Computed values

Crystal & System & Functional & Remark & Distance between the attacked Si and the leaving O [Å] & Interatomic distance from the attacked Si center to the Br of the reacting molecule [Å] & Separation of the migrating hydrogen from the molecule-derived bromine [Å] & Internuclear distance r from the migrating H to the leaving-group O [Å] \\
\hline
amorphous-phase La2Si2O7 & reaction Si-O + HBr → Si-Br + H-O of one molecule with one Si-O bond, at one 1.66 Å bond picked for a low transition state, with the attacked Si bonded to 4 O, and the leaving O to 2 Si at an angle of 123° to the bond, in the product & r2SCAN+rVV10 & a learned potential made the glass; other bonds change too & 2.98 & 2.30 & 3.93 & 1.01 \\